Computed values

The etch step (*O)3SiF + HF(g) → (*O)2SiF2 + *OH (HF breaking the Si-O back bond, with a neighbouring group of the surface as the proton's relay) on α-cristobalite SiO2(101) at 4.9 NH2/nm² (supercell cross-section 1.63 nm²) was studied in rev-vdW-DF2//r2SCAN+rVV10 (remark: r2SCAN+rVV10 missed its lab check on barriers; the surface is metastable, as it has a lower form), where its activation barrier relative to the adsorbed reactants equals 1.12 eV, its relative TS energy (separated reactants = 0) equals 0.48 eV and its reverse barrier equals 0.75 eV.